Formula, Symmetry, Case, Functional, Remark, Result
InHBr, C2/m, "(001) surface, 4.5 Å film", MVS, -, ionization potential 5.86 eV
molybdenum phosphide (MoP), P3m1, "Ca substituting for Mo (Ca_Mo), 1 in 18", hybrid DFT (HSE06), -, density of states within about 0.4 eV of the Fermi level 0.326 states/eV per atom
GeSbF5, P1, "Bi substituting for Sb (Bi_Sb) (site 1 of 2), 1 in 4", HSE06+D3(BJ), -, calculated widest gap near the Fermi level 5.496 eV; calculated gap between filled and empty levels 5.496 eV
indium(III) antimonide-IV, Cmcm, "Sn substituting for Sb (Sn_Sb) (6-fold site), 1 in 12", DFT-LDA, doubtful: it includes the strain energy of another functional's geometry, substitution energy 0.31 eV
Sr2Ir4SnSb3, C222, "Ge substituting for Sb (5-fold site), 1 in 9", SevenNet-l3i5 (machine-learned potential), -, substitution energy -0.03 eV
FeCo3Ni3, P63/m, -, MACE-MPA-0 (machine-learned potential), -, bulk modulus 198 GPa
La5Si3O, Fmmm, "neutral La vacancy defect (Vac_La) (17-fold site), 36-atom cell, from the pure elements", r2SCAN+SOC, doubtful: it includes the strain energy of another functional's geometry, formation energy 1.97 eV
(010)-oriented Ag2SnSSe2 surface, Cmc2_1, 10.9 Å film, hybrid DFT (HSE06), -, calculated band gap 1.48 eV
Ta8RuAlC6, P-6m2, -, r2SCAN-L, -, density of states within about 0.4 eV of the Fermi level 0.365 states/eV per atom
CrPd14Te, P4/mmm, "neutral Pd vacancy (site 1 of 5), 32-atom cell, from the pure elements", MACE-MPA-0 (machine-learned potential), -, formation energy 1.34 eV
CsLaS2, R-3m, "As substituting for S, 1 in 14", DFT (PBEsol), -, calculated widest gap near the Fermi level 1.478 eV; calculated gap between filled and empty levels 0.000 eV
Ta3W4Mo2, P-3m1, "(10-10) surface, 7.8 Å film", SCAN+rVV10, -, density of states within about 0.2 eV of the Fermi level 0.872 states/eV per atom